Calculated properties

| Formula | Symmetry | System | Theory | Result |
|---|---|---|---|---|
| wurtzite aluminum nitride | P6₃mc | Cr-for-Al substitution, charge state 0, total spin 3/2, point group approx. Cs | PBEsol on HSE06 geometries | net spin on all the Al atoms 0.15 electrons; net spin on all the Cr atoms 2.65 electrons; net spin on all the N atoms 0.20 electrons |
| α-aluminium oxide | - | Ga-for-Al substitution neighboring an Al-site vacancy, q = -2, S = 1/2, approximately C1 symmetry | r²SCAN on HSE06 geometries | net spin on all the Al atoms -0.02 electrons; net spin on all the Ga atoms 0.00 electrons; net spin on all the O atoms 1.02 electrons |